When CuAu-ordered InGaP2 [P-4m2] (+0.5% uniaxial strain along [001]) is calculated with GFN1-xTB (tight binding), the cell volume per atom is 24.1 A^3/atom.
When CSi2 [I4_1/amd, no. 141] is calculated with DFT (LDA), the cell volume per atom is 12.8 A^3/atom.